crystal  theory  remark  activation barrier from the adsorbed reactant [eV]
surface reaction cyclo[BBB](ads) → BBB(ads) on Mo(110)  rev-vdW-DF2  this method missed its lab check  0.09